Relaxed structures from a DFT study of these cases:
- a Si dangling bond (backed by two Si and one O) with added F near the interface of HfSiO4 on Si(001)
- a Si dangling bond (backed by two Si and one O) near the interface of HfSiO4 on Si(001)

They can include metastable forms and reference structures, such as a clean host or a free molecule. Learned potentials proposed many of the starting structures, and made any amorphous part.

A periodic cell (FH4Hf19O88Si123, charge +1), relaxed in HSE06:
235
Lattice="10.8885 0 0 0 10.8885 0 -1.2979 0.0441 32.6726" pbc="T T T"
O 1.166 3.96 0.093
O 3.588 6.839 0.102
O 9.231 1.452 0.163
Si 0.227 5.26 0.445
Si 4.816 5.791 0.427
Si 5.597 10.261 0.43
Si 8.085 2.526 0.619
Si 7.408 8.676 0.626
Si 10.331 0.366 0.69
Si 2.254 2.914 0.749
Si 2.538 7.952 0.713
Si 6.435 1.264 1.722
Si 9.303 4.216 1.714
Si 6.433 6.896 1.794
Si 3.822 4.18 1.897
Si 3.832 9.544 1.857
Si 9.161 9.599 1.882
Si 1.022 1.436 2.043
Si 1.078 6.771 2.042
Si 5.167 2.706 3.132
Si 7.871 5.515 3.082
Si 2.452 0.017 3.215
Si 7.785 0.049 3.232
Si 10.538 8.205 3.216
Si 10.55 2.88 3.26
Si 5.109 8.168 3.283
Si 2.488 5.483 3.354
Si 9.13 1.473 4.516
Si 6.532 4.112 4.478
Si 3.794 1.392 4.56
Si 1.047 4.168 4.631
Si 9.174 6.849 4.554
Si 1.07 9.557 4.557
Si 6.482 9.553 4.618
Si 3.799 6.854 4.699
Si 10.492 0.055 5.792
Si 2.456 2.8 5.9
Si 7.841 2.8 5.934
Si 5.199 5.445 5.935
Si 10.558 5.528 5.946
Si 5.141 0.049 5.964
Si 2.398 8.217 5.994
Si 7.86 8.194 5.963
Si 0.752 1.682 7.005
Si 6.525 1.4 7.297
Si 3.82 4.106 7.309
Si 9.17 4.189 7.301
Si 1.052 6.838 7.322
Si 6.536 6.8 7.336
Si 3.866 9.493 7.337
Si 9.257 9.573 7.282
F 1.569 0.597 8.109
Si 7.883 0.017 8.636
Si 2.447 5.474 8.64
Si 5.183 2.742 8.663
Si 10.505 2.846 8.674
Si 7.87 5.486 8.734
Si 5.196 8.136 8.719
Si -0.272 8.209 8.668
Si 2.743 10.59 9.046
Si 9.236 1.349 10.011
Si 1.125 4.103 10.006
Si 6.578 9.531 10.042
Si 3.928 1.399 10.12
Si 6.527 4.072 10.073
Si 3.794 6.781 10.061
Si 9.277 6.848 10.05
Si 1.089 9.393 10.186
Si 7.877 2.673 11.418
Si 2.5 2.759 11.391
Si 5.163 5.441 11.419
Si -0.23 5.466 11.368
Si 7.915 8.173 11.433
Si -0.284 10.882 11.382
Si 5.259 10.886 11.441
Si 2.465 8.065 11.523
Si 1.125 1.36 12.643
Si 9.266 4.097 12.655
Si 3.863 9.528 12.745
Si 3.847 4.096 12.834
Si 6.514 6.813 12.768
Si 9.259 9.542 12.805
Si 6.542 1.334 12.88
Si 1.083 6.73 12.873
Si -0.213 2.742 13.927
Si 2.468 0.022 14.008
Si 7.875 5.382 14.036
Si 5.178 2.723 14.241
Si 2.495 5.425 14.24
Si -0.298 8.146 14.162
Si 5.199 8.218 14.16
Si 7.887 10.836 14.233
Si 9.346 1.432 15.299
Si 1.068 4 15.434
Si 9.105 6.802 15.425
Si 1.178 9.533 15.386
Si 3.696 1.362 15.506
Si 6.629 4.057 15.566
Si 3.881 6.847 15.56
Si 6.549 9.469 15.697
Si -0.103 0.16 16.587
Si -0.481 5.288 16.583
Si 5.653 5.852 16.712
Si 8.378 2.95 16.794
Si 2.757 8.511 16.826
Si 4.918 10.769 16.828
Si 2.028 2.406 16.887
Si 7.347 7.52 16.891
O 9.37 4.193 17.229
O 0.94 1.217 17.338
O 3.867 9.623 17.501
H 10.008 10.298 17.601
O 0.327 6.175 17.665
O 5.364 0.797 18.113
O 8.219 2.032 18.095
H 5.278 5.478 18.096
O 2.078 8.205 18.273
O 2.368 2.953 18.363
O 7.656 7.518 18.494
Hf 0.592 7.161 19.309
O 3.161 0.638 19.62
Si 4.792 0.993 19.61
O -0.323 0.439 19.83
O 9.921 8.553 19.772
Hf 3.202 9.418 19.923
Hf 8.836 1.714 19.964
Hf 1.531 2.101 20.005
O 9.826 5.879 20.011
O 4.158 7.731 20.068
O 5.093 2.446 20.218
O -0.105 3.254 20.158
O 4.348 5.049 20.248
O 7.498 0.39 20.309
O 1.96 6.251 20.311
O 1.271 9.209 20.332
O 8.338 3.635 20.439
Hf 8.252 7.284 20.373
Si -0.227 9.836 20.505
O 5.2 10.534 20.481
Si 9.724 4.384 20.724
Si 3.527 6.373 20.725
Si 4.258 3.623 21.002
O 2.718 3.178 21.092
O 7.595 8.982 21.272
Si 6.622 10.357 21.449
O 7.058 6.225 21.663
O 1.389 0.946 21.883
O 9.328 1.651 22.104
O 3.168 9.762 22.06
O -0.616 9.901 22.064
O 9.958 4.729 22.297
O 3.629 6.592 22.301
O 9.296 7.355 22.344
O 4.915 3.876 22.494
O 5.738 9.239 22.611
Si 2.661 0.295 22.719
O 6.918 0.561 22.661
O 3.821 1.354 22.927
Si 8.02 1.664 23.123
Si 9.664 6.033 23.22
Hf 7.35 7.998 23.197
Hf -0.189 0.392 23.312
Hf 6.565 5.032 23.329
Hf 4.14 8.188 23.343
O 7.349 3.108 23.365
O 5.742 6.96 23.9
O 2.088 7.993 24.033
O 8.255 5.903 24.055
O 1.837 10.902 24.097
Hf 4.553 2.692 24.197
O 0.049 6.185 24.174
O 8.909 0.994 24.349
O 7.851 9.13 24.663
Si 1.339 6.822 24.884
O 5.657 1.326 25.02
O -0.242 10.029 24.954
O 5.618 4.382 25.159
O 2.438 5.673 25.221
O 3.959 9.224 25.175
O 2.998 3.125 25.33
Hf 1.724 9.439 25.72
Hf 8.851 10.321 25.796
Si 2.518 4.396 26.208
O 0.95 7.684 26.195
Si 5.899 1.111 26.577
Si 4.512 9.293 26.697
O 7.429 0.674 26.91
O 1.063 4.282 26.931
O 9.813 1.185 26.953
O 5.634 8.192 27.076
O 5.035 10.758 27.085
Hf 5.705 4.435 27.202
O 1.184 10.641 27.214
O 5.643 2.509 27.308
O 3.581 4.612 27.447
O 8.965 9.186 27.415
O 3.146 9.121 27.53
O 7.616 4.742 27.731
Si 0.192 0.787 27.816
O 1.111 2.025 28.397
O 5.167 6.159 28.636
Si 5.776 7.667 28.626
Hf 8.39 1.113 28.666
Hf 0.584 4.106 28.77
O 9.555 3.23 28.873
Si 8.449 8.912 28.908
Si 8.635 4.618 28.976
O 7.355 7.706 29.009
O 3.507 0.85 29.08
O -0.933 5.626 29.058
O -0.609 0.321 29.182
O 5.246 3.83 29.547
O 7.827 10.29 29.468
Si 2.282 1.707 29.582
O 1.605 5.729 29.635
O 4.874 8.569 29.596
Hf 3.667 5.052 29.689
Hf 3.32 9.78 29.65
O 7.173 2.095 29.789
O -1.114 8.526 29.829
O 2.388 3.32 29.887
O 1.576 8.796 29.91
O 7.718 4.571 30.322
Si 6.547 3.42 30.419
Hf 0.158 7.034 30.372
O 1.541 0.696 30.62
Hf 0.166 10.12 30.735
O 3.954 5.403 31.589
O 3.805 10.255 31.567
O -0.954 6.126 31.722
H 6.542 8.307 31.938
O 6.111 3.218 31.955
O 0.406 8.445 32.049
O -1.06 10.796 32.066
H 1.654 2.258 32.327

A periodic cell (FH4Hf19O88Si123, charge -1), relaxed in HSE06:
235
Lattice="10.8885 0 0 0 10.8885 0 -1.2979 0.0441 32.6726" pbc="T T T"
O 9.292 1.455 0.143
O 1.175 3.936 0.077
O 3.604 6.85 0.062
Si 4.821 5.794 0.441
Si 0.243 5.231 0.48
Si 5.629 10.239 0.469
Si 8.128 2.501 0.629
Si 10.372 0.365 0.721
Si 2.563 7.944 0.744
Si 7.435 8.659 0.652
Si 2.258 2.894 0.76
Si 6.499 1.238 1.736
Si 9.319 4.198 1.741
Si 6.456 6.874 1.802
Si 3.836 4.169 1.881
Si 3.833 9.559 1.882
Si 9.193 9.588 1.906
Si 1.069 1.408 2.086
Si 1.113 6.737 2.075
Si 5.208 2.701 3.067
Si 7.896 5.504 3.104
Si 10.575 8.197 3.242
Si 7.842 0.034 3.294
Si 2.545 0.073 3.316
Si 10.571 2.849 3.284
Si 5.116 8.147 3.274
Si 2.507 5.426 3.4
Si 6.561 4.092 4.479
Si 9.225 1.431 4.609
Si 9.201 6.834 4.569
Si 6.502 9.503 4.622
Si 1.109 9.558 4.564
Si 3.933 1.512 4.702
Si 1.045 4.114 4.688
Si 3.818 6.839 4.707
F 5.027 2.634 5.758
Si 10.605 0.024 5.917
Si 5.208 5.44 5.946
Si 2.358 2.721 6.005
Si 7.877 2.766 5.958
Si 10.561 5.501 5.969
Si 2.405 8.197 5.991
Si 7.868 8.162 5.973
Si 5.152 10.833 5.983
Si 6.518 1.364 7.308
Si 3.787 4.102 7.303
Si 9.233 4.111 7.335
Si 1.046 6.836 7.33
Si 6.519 6.803 7.349
Si 9.245 9.553 7.286
Si 1.032 1.352 7.355
Si 3.777 9.528 7.361
Si 2.426 0.019 8.713
Si 7.89 0.017 8.655
Si -0.305 2.741 8.704
Si 5.16 2.745 8.664
Si 2.438 5.478 8.655
Si 7.878 5.452 8.718
Si -0.299 8.205 8.667
Si 5.147 8.167 8.71
Si 3.82 1.402 10.033
Si 9.209 1.368 10.046
Si 1.098 4.117 10.024
Si 9.244 6.847 10.041
Si 6.542 9.546 10.036
Si 6.496 4.083 10.066
Si 3.762 6.816 10.062
Si 1.059 9.529 10.058
Si 5.179 0.035 11.377
Si 7.838 2.699 11.423
Si 2.486 2.78 11.382
Si -0.263 5.486 11.367
Si 5.135 5.465 11.409
Si 2.415 8.173 11.436
Si 7.881 8.184 11.421
Si -0.317 10.894 11.383
Si 1.102 1.379 12.632
Si 9.239 4.115 12.658
Si 3.829 9.561 12.717
Si 6.477 1.351 12.845
Si 3.825 4.117 12.826
Si 1.061 6.803 12.818
Si 6.49 6.826 12.762
Si 9.226 9.554 12.797
Si -0.237 2.757 13.921
Si 2.444 0.045 14.001
Si 7.848 5.399 14.038
Si 5.166 8.246 14.132
Si 5.148 2.744 14.238
Si 2.464 5.475 14.195
Si -0.326 8.171 14.157
Si 7.839 10.859 14.204
Si 9.308 1.447 15.282
Si 1.051 4.036 15.408
Si 9.082 6.821 15.425
Si 1.151 9.562 15.387
Si 3.665 1.381 15.505
Si 3.857 6.873 15.535
Si 6.602 4.073 15.568
Si 6.514 9.489 15.681
Si -0.131 0.193 16.582
Si -0.505 5.299 16.569
Si 5.624 5.877 16.699
Si 8.355 2.965 16.785
Si 2.737 8.527 16.809
Si 4.891 10.788 16.822
Si 2.003 2.44 16.873
Si 7.321 7.542 16.882
O 9.359 4.199 17.231
O 0.897 1.267 17.347
O 3.839 9.643 17.529
H 9.988 10.339 17.609
O 0.305 6.174 17.672
O 5.35 0.81 18.114
O 8.209 2.055 18.103
H 5.241 5.522 18.087
O 2.077 8.2 18.273
O 2.355 2.971 18.362
O 7.633 7.533 18.497
Hf 0.585 7.163 19.297
O 3.153 0.647 19.628
Si 4.784 1 19.609
O -0.322 0.449 19.834
O 9.92 8.558 19.771
Hf 3.196 9.416 19.87
Hf 8.833 1.726 19.954
Hf 1.52 2.102 19.981
O 9.812 5.885 20.015
O 4.147 7.733 20.085
O 5.086 2.449 20.229
O -0.117 3.259 20.157
O 7.503 0.394 20.307
O 4.335 5.05 20.262
O 1.947 6.253 20.315
O 1.274 9.224 20.322
Hf 8.242 7.291 20.359
O 8.328 3.64 20.454
Si -0.226 9.843 20.5
O 5.201 10.54 20.475
Si 9.715 4.389 20.726
Si 3.512 6.374 20.733
Si 4.244 3.62 21.011
O 2.705 3.174 21.09
O 7.595 8.988 21.269
Si 6.622 10.364 21.442
O 7.055 6.23 21.663
O 1.385 0.951 21.887
O 9.332 1.653 22.107
O 3.169 9.765 22.051
O -0.614 9.901 22.06
O 9.959 4.735 22.299
O 3.614 6.587 22.31
O 9.291 7.362 22.348
O 4.905 3.875 22.503
O 5.741 9.248 22.607
Si 2.662 0.295 22.713
O 6.921 0.565 22.657
O 3.82 1.357 22.935
Si 8.024 1.666 23.124
Si 9.658 6.039 23.22
Hf 7.347 8.005 23.193
Hf -0.184 0.389 23.313
Hf 6.557 5.037 23.332
Hf 4.13 8.201 23.326
O 7.347 3.108 23.366
O 5.738 6.965 23.889
O 2.089 7.988 24.034
O 8.251 5.9 24.055
O 1.843 10.894 24.095
Hf 4.563 2.687 24.21
O 0.043 6.19 24.175
O 8.91 0.995 24.352
O 7.857 9.13 24.663
Si 1.337 6.819 24.887
O 5.671 1.313 25.02
O -0.239 10.027 24.952
O 5.624 4.381 25.163
O 2.424 5.662 25.222
O 3.974 9.215 25.165
O 3.001 3.122 25.332
Hf 1.744 9.433 25.73
Hf 8.862 10.318 25.804
Si 2.522 4.39 26.218
O 0.949 7.683 26.195
Si 5.909 1.099 26.58
Si 4.517 9.275 26.695
O 7.442 0.675 26.919
O 1.073 4.27 26.95
O -1.062 1.171 26.966
O 5.639 8.17 27.065
O 5.055 10.736 27.077
Hf 5.712 4.425 27.224
O 1.196 10.648 27.199
O 5.625 2.497 27.296
O 3.593 4.615 27.441
O 8.984 9.178 27.416
O 3.143 9.113 27.51
O 7.632 4.715 27.734
Si 0.206 0.775 27.832
O 1.125 2.013 28.411
O 5.185 6.148 28.639
Si 5.792 7.656 28.62
Hf 8.41 1.093 28.684
Hf 0.597 4.095 28.796
O 9.568 3.203 28.884
Si 8.477 8.891 28.915
Si 8.65 4.593 28.985
O 7.376 7.69 28.99
O 3.533 0.844 29.073
O -0.92 5.598 29.067
O -0.587 0.297 29.193
O 5.262 3.822 29.539
O 7.846 10.266 29.472
Si 2.307 1.693 29.588
O 4.895 8.568 29.577
Hf 3.678 5.046 29.717
O 1.616 5.71 29.652
Hf 3.346 9.786 29.706
O 7.171 2.082 29.764
O -1.089 8.502 29.834
O 2.411 3.306 29.89
O 1.613 8.785 29.938
O 7.727 4.55 30.322
Si 6.554 3.401 30.427
Hf 0.179 7.018 30.434
O 1.58 0.665 30.613
Hf 0.189 10.101 30.768
O 3.969 5.399 31.59
O 3.851 10.248 31.582
O -0.944 6.102 31.74
O 6.131 3.182 31.955
H 6.566 8.303 31.956
O 0.407 8.429 32.07
O -1.031 10.793 32.074
H 1.65 2.241 32.328

A periodic cell (FH4Hf19O88Si123, net moment 1 μB), relaxed in HSE06:
235
Lattice="10.8885 0 0 0 10.8885 0 -1.2979 0.0441 32.6726" pbc="T T T"
O 1.172 3.956 0.084
O 3.587 6.833 0.086
O 9.235 1.447 0.152
Si 4.816 5.787 0.432
Si 5.603 10.255 0.437
Si 0.231 5.251 0.454
Si 8.09 2.518 0.623
Si 7.411 8.667 0.628
Si 10.336 0.363 0.69
Si 2.254 2.905 0.747
Si 2.543 7.944 0.719
Si 6.443 1.256 1.728
Si 9.307 4.208 1.72
Si 6.435 6.89 1.798
Si 3.826 4.167 1.892
Si 3.836 9.538 1.861
Si 9.171 9.59 1.876
Si 1.023 1.432 2.046
Si 1.087 6.76 2.047
Si 5.172 2.7 3.135
Si 7.874 5.509 3.088
Si 2.454 0.014 3.22
Si 7.8 0.039 3.232
Si 10.544 8.198 3.217
Si 10.555 2.875 3.271
Si 5.113 8.162 3.29
Si 2.496 5.466 3.355
Si 9.136 1.465 4.526
Si 6.535 4.106 4.485
Si 3.796 1.394 4.564
Si 1.056 4.159 4.643
Si 9.18 6.844 4.559
Si 6.493 9.549 4.617
Si 1.067 9.553 4.56
Si 3.802 6.841 4.699
Si 10.499 0.055 5.804
Si 2.452 2.786 5.916
Si 7.844 2.793 5.942
Si 5.205 5.44 5.939
Si 5.144 0.04 5.952
Si 10.565 5.524 5.954
Si 2.406 8.215 5.982
Si 7.863 8.185 5.966
Si 0.809 1.609 7.068
Si 6.516 1.397 7.3
Si 3.819 4.105 7.309
Si 9.192 4.168 7.309
Si 1.056 6.848 7.324
Si 6.549 6.785 7.341
Si 3.869 9.491 7.313
Si 9.254 9.572 7.282
F 1.611 0.533 8.083
Si 7.88 0.017 8.639
Si 2.449 5.479 8.642
Si 5.177 2.748 8.67
Si 10.526 2.825 8.678
Si 7.887 5.471 8.737
Si 5.191 8.143 8.696
Si -0.276 8.219 8.674
Si 2.892 10.458 9.175
Si 9.224 1.36 10.016
Si 1.116 4.117 10.01
Si 9.273 6.857 10.05
Si 6.552 9.542 10.036
Si 3.913 1.421 10.123
Si 6.522 4.08 10.074
Si 3.786 6.809 10.053
Si 1.068 9.419 10.184
Si 5.242 0.022 11.432
Si 7.867 2.681 11.423
Si 2.498 2.783 11.387
Si -0.235 5.48 11.371
Si 5.15 5.454 11.409
Si 7.907 8.192 11.421
Si -0.304 10.889 11.381
Si 2.445 8.088 11.509
Si 1.119 1.371 12.631
Si 9.26 4.107 12.653
Si 3.852 9.544 12.727
Si 3.842 4.11 12.836
Si 6.507 6.826 12.757
Si 9.248 9.553 12.81
Si 6.54 1.335 12.89
Si 1.085 6.743 12.878
Si -0.217 2.749 13.922
Si 2.463 0.033 14.002
Si 7.867 5.395 14.03
Si 5.189 8.235 14.146
Si 5.175 2.733 14.24
Si 2.491 5.434 14.243
Si -0.304 8.158 14.164
Si 7.888 10.846 14.247
Si 9.351 1.444 15.306
Si 1.062 4.006 15.432
Si 9.098 6.814 15.423
Si 1.172 9.552 15.388
Si 3.688 1.371 15.503
Si 6.622 4.069 15.563
Si 3.88 6.861 15.552
Si 6.537 9.479 15.695
Si -0.097 0.179 16.602
Si -0.49 5.293 16.576
Si 5.648 5.864 16.709
Si 8.371 2.963 16.789
Si 2.755 8.52 16.816
Si 4.91 10.779 16.827
Si 2.03 2.42 16.888
Si 7.34 7.53 16.886
O 9.364 4.203 17.239
O 0.943 1.233 17.378
O 3.856 9.636 17.525
H 10.01 10.317 17.614
O 0.318 6.178 17.667
O 5.359 0.808 18.114
O 8.208 2.05 18.099
H 5.27 5.497 18.096
O 2.084 8.201 18.273
O 2.379 2.972 18.365
O 7.649 7.527 18.497
Hf 0.589 7.165 19.3
O 3.158 0.644 19.624
Si 4.788 0.998 19.609
O -0.328 0.447 19.833
O 9.92 8.556 19.772
Hf 3.2 9.416 19.882
Hf 8.831 1.724 19.955
Hf 1.524 2.099 19.978
O 9.821 5.884 20.012
O 4.153 7.733 20.084
O 5.089 2.448 20.225
O -0.113 3.256 20.152
O 7.5 0.394 20.307
O 4.337 5.05 20.255
O 1.95 6.255 20.315
O 1.273 9.223 20.319
O 8.332 3.641 20.45
Hf 8.249 7.289 20.363
Si -0.227 9.842 20.5
O 5.2 10.537 20.475
Si 9.722 4.388 20.723
Si 3.515 6.374 20.731
Si 4.244 3.621 21.003
O 2.707 3.172 21.087
O 7.594 8.986 21.269
Si 6.621 10.361 21.442
O 7.054 6.229 21.663
O 1.383 0.949 21.88
O 9.327 1.655 22.105
O 3.166 9.763 22.051
O -0.615 9.901 22.06
O 9.962 4.732 22.296
O 3.616 6.586 22.309
O 9.292 7.358 22.349
O 4.904 3.877 22.496
O 5.738 9.243 22.607
Si 2.658 0.294 22.708
O 6.916 0.562 22.658
O 3.817 1.355 22.928
Si 8.017 1.666 23.12
Si 9.659 6.034 23.22
Hf 7.345 8.001 23.191
Hf -0.189 0.395 23.305
Hf 6.557 5.037 23.322
Hf 4.13 8.196 23.327
O 7.339 3.107 23.364
O 5.736 6.963 23.891
O 2.082 7.993 24.031
O 8.25 5.896 24.053
O 1.836 10.899 24.089
Hf 4.554 2.689 24.195
O 0.042 6.186 24.178
O 8.904 0.995 24.347
O 7.85 9.127 24.663
Si 1.334 6.823 24.884
O 5.659 1.32 25.018
O -0.243 10.032 24.951
O 5.617 4.382 25.16
O 2.43 5.672 25.222
O 3.96 9.22 25.167
O 2.997 3.126 25.327
Hf 1.726 9.44 25.716
Hf 8.852 10.322 25.792
Si 2.518 4.395 26.209
O 0.946 7.687 26.193
Si 5.9 1.106 26.575
Si 4.511 9.285 26.691
O 7.432 0.677 26.911
O 1.065 4.277 26.935
O 9.816 1.184 26.954
O 5.63 8.181 27.068
O 5.043 10.747 27.079
Hf 5.704 4.43 27.204
O 1.189 10.648 27.203
O 5.633 2.503 27.302
O 3.583 4.612 27.443
O 8.969 9.186 27.412
O 3.143 9.12 27.521
O 7.619 4.731 27.73
Si 0.195 0.784 27.817
O 1.114 2.022 28.399
O 5.172 6.154 28.636
Si 5.778 7.662 28.62
Hf 8.395 1.106 28.669
Hf 0.587 4.102 28.776
O 9.557 3.22 28.875
Si 8.456 8.906 28.906
Si 8.637 4.609 28.976
O 7.359 7.702 28.997
O 3.515 0.849 29.072
O -0.931 5.616 29.057
O -0.603 0.311 29.18
O 5.248 3.825 29.543
O 7.831 10.282 29.468
Si 2.289 1.702 29.58
O 1.606 5.722 29.638
O 4.878 8.568 29.586
Hf 3.67 5.049 29.698
Hf 3.325 9.782 29.662
O 7.171 2.091 29.779
O -1.108 8.517 29.826
O 2.394 3.314 29.886
O 1.585 8.79 29.912
O 7.718 4.564 30.319
Si 6.547 3.413 30.421
Hf 0.163 7.028 30.389
O 1.554 0.682 30.61
Hf 0.172 10.113 30.741
O 3.958 5.4 31.588
O 3.815 10.251 31.567
O -0.954 6.118 31.723
H 6.536 8.298 31.935
O 6.114 3.207 31.954
O 0.407 8.439 32.05
O -1.054 10.802 32.057
H 1.642 2.247 32.318

A periodic cell (FH4Hf19O88Si123, net moment 1 μB), relaxed in HSE06:
235
Lattice="10.8885 0 0 0 10.8885 0 -1.2979 0.0441 32.6726" pbc="T T T"
O 1.179 3.933 0.087
O 3.642 6.885 0.093
O 9.324 1.467 0.176
Si 4.846 5.808 0.427
Si 5.645 10.244 0.449
Si 0.255 5.238 0.468
Si 8.146 2.511 0.63
Si 7.455 8.665 0.643
Si 10.391 0.362 0.738
Si 2.564 7.951 0.742
Si 2.278 2.902 0.753
Si 6.514 1.234 1.723
Si 9.334 4.207 1.74
Si 6.479 6.878 1.795
Si 3.848 4.186 1.867
Si 3.868 9.562 1.894
Si 9.201 9.59 1.917
Si 1.094 1.439 2.111
Si 1.123 6.735 2.077
Si 5.226 2.713 3.031
Si 7.915 5.517 3.099
Si 10.592 8.199 3.239
Si 2.518 0.03 3.298
Si 7.844 0.036 3.294
Si 10.564 2.857 3.293
Si 5.131 8.131 3.276
Si 2.517 5.423 3.397
Si 6.581 4.105 4.468
Si 9.223 1.428 4.613
Si 9.213 6.841 4.576
Si 1.109 9.549 4.6
Si 6.514 9.491 4.618
Si 3.995 1.581 4.748
Si 1.043 4.125 4.689
Si 3.824 6.833 4.709
F 5.014 2.607 5.741
Si 10.594 0.022 5.928
Si 5.211 5.431 5.946
Si 2.323 2.721 6.013
Si 7.874 2.764 5.957
Si 10.557 5.5 5.975
Si 2.41 8.177 6.003
Si 7.872 8.155 5.977
Si 5.15 10.788 5.985
Si 6.514 1.356 7.31
Si 3.781 4.102 7.312
Si 9.229 4.106 7.337
Si 1.039 6.829 7.338
Si 6.519 6.796 7.35
Si 9.24 9.544 7.293
Si 1.023 1.338 7.367
Si 3.766 9.515 7.375
Si 2.421 0.012 8.722
Si -0.312 2.737 8.707
Si 5.151 2.733 8.668
Si 7.874 5.445 8.72
Si 2.423 5.469 8.661
Si -0.305 8.198 8.675
Si 5.147 8.156 8.713
Si 7.88 10.889 8.657
Si 3.813 1.394 10.039
Si 9.197 1.364 10.043
Si 1.09 4.106 10.03
Si 9.238 6.84 10.044
Si 6.533 9.537 10.042
Si 6.489 4.077 10.065
Si 3.758 6.806 10.061
Si 1.053 9.522 10.063
Si 5.171 0.027 11.381
Si 7.828 2.692 11.423
Si 2.479 2.772 11.387
Si -0.27 5.478 11.369
Si 5.128 5.456 11.409
Si 2.408 8.162 11.435
Si 7.875 8.176 11.423
Si -0.329 10.887 11.381
Si 1.091 1.373 12.631
Si 9.23 4.108 12.658
Si 3.821 9.552 12.717
Si 6.469 1.345 12.845
Si 3.817 4.111 12.828
Si 1.055 6.794 12.818
Si 6.481 6.819 12.762
Si 9.217 9.549 12.797
Si -0.246 2.751 13.921
Si 2.433 0.036 13.998
Si 7.84 5.391 14.037
Si 5.159 8.238 14.132
Si 5.141 2.738 14.238
Si 2.457 5.469 14.196
Si -0.333 8.164 14.154
Si 7.831 10.853 14.203
Si 9.297 1.441 15.28
Si 1.042 4.032 15.406
Si 9.074 6.816 15.42
Si 1.142 9.554 15.383
Si 3.657 1.375 15.5
Si 3.849 6.868 15.536
Si 6.594 4.067 15.569
Si 6.507 9.483 15.678
Si -0.142 0.184 16.576
Si -0.51 5.298 16.569
Si 5.617 5.873 16.699
Si 8.349 2.961 16.786
Si 2.729 8.525 16.81
Si 4.885 10.784 16.818
Si 1.995 2.433 16.869
Si 7.315 7.537 16.88
O 9.351 4.197 17.224
O 0.889 1.259 17.328
O 3.833 9.64 17.516
H 9.978 10.331 17.604
O 0.3 6.176 17.665
O 5.345 0.806 18.107
O 8.203 2.051 18.101
H 5.232 5.514 18.085
O 2.066 8.204 18.27
O 2.344 2.964 18.356
O 7.631 7.533 18.49
Hf 0.58 7.162 19.297
O 3.15 0.647 19.623
Si 4.78 1 19.605
O -0.325 0.449 19.832
O 9.915 8.559 19.768
Hf 3.191 9.418 19.881
Hf 8.83 1.726 19.956
Hf 1.519 2.106 19.988
O 9.809 5.885 20.011
O 4.145 7.735 20.072
O 5.084 2.451 20.219
O -0.12 3.26 20.156
O 7.499 0.396 20.308
O 4.336 5.054 20.252
O 1.946 6.253 20.309
O 1.268 9.22 20.325
Hf 8.241 7.294 20.357
O 8.325 3.64 20.454
Si -0.23 9.843 20.5
O 5.197 10.542 20.474
Si 9.713 4.391 20.725
Si 3.512 6.377 20.725
Si 4.246 3.625 21.002
O 2.707 3.178 21.087
O 7.59 8.989 21.267
Si 6.618 10.365 21.442
O 7.054 6.233 21.66
O 1.384 0.953 21.887
O 9.328 1.655 22.109
O 3.165 9.765 22.051
O -0.618 9.904 22.06
O 9.959 4.737 22.297
O 3.614 6.595 22.302
O 9.29 7.364 22.345
O 4.907 3.879 22.494
O 5.736 9.247 22.608
Si 2.66 0.296 22.713
O 6.916 0.564 22.659
O 3.82 1.355 22.931
Si 8.018 1.665 23.124
Si 9.659 6.041 23.218
Hf 7.346 8.005 23.191
Hf -0.188 0.393 23.31
Hf 6.56 5.039 23.322
Hf 4.13 8.198 23.329
O 7.339 3.106 23.366
O 5.737 6.964 23.888
O 2.085 7.993 24.034
O 8.251 5.903 24.052
O 1.84 10.897 24.095
Hf 4.567 2.688 24.195
O 0.042 6.192 24.177
O 8.906 0.993 24.352
O 7.855 9.125 24.667
Si 1.337 6.821 24.885
O 5.674 1.323 25.021
O -0.239 10.03 24.955
O 5.627 4.386 25.16
O 2.43 5.667 25.221
O 3.964 9.214 25.175
O 3.012 3.125 25.329
Hf 1.734 9.437 25.724
Hf 8.858 10.317 25.8
Si 2.53 4.393 26.211
O 0.953 7.684 26.198
Si 5.911 1.107 26.579
Si 4.518 9.285 26.699
O 7.44 0.672 26.919
O 1.08 4.271 26.944
O -1.062 1.175 26.967
O 5.644 8.186 27.074
O 5.047 10.75 27.076
Hf 5.72 4.433 27.204
O 1.192 10.635 27.216
O 5.646 2.506 27.305
O 3.598 4.615 27.442
O 8.983 9.188 27.424
O 3.153 9.117 27.531
O 7.636 4.731 27.731
Si 0.205 0.776 27.832
O 1.129 2.014 28.406
O 5.189 6.151 28.634
Si 5.793 7.662 28.624
Hf 8.407 1.1 28.677
Hf 0.601 4.098 28.785
O 9.572 3.219 28.878
Si 8.471 8.903 28.918
Si 8.653 4.608 28.979
O 7.374 7.7 29.003
O 3.538 0.845 29.078
O -0.915 5.615 29.065
O -0.591 0.312 29.2
O 7.846 10.278 29.483
Si 2.309 1.696 29.583
O 5.263 3.823 29.556
O 1.62 5.717 29.647
O 4.892 8.563 29.592
Hf 3.686 5.047 29.697
Hf 3.341 9.781 29.681
O 7.186 2.09 29.78
O -1.094 8.515 29.842
O 2.411 3.309 29.889
O 1.602 8.783 29.934
O 7.734 4.565 30.321
Si 6.566 3.412 30.428
Hf 0.18 7.024 30.403
O 1.581 0.667 30.612
Hf 0.19 10.107 30.758
O 3.974 5.414 31.581
O 3.845 10.244 31.581
O -0.927 6.109 31.739
O 6.154 3.194 31.964
H 6.596 8.307 31.952
O 0.42 8.433 32.074
O -0.99 10.802 32.111
H 1.653 2.227 32.327
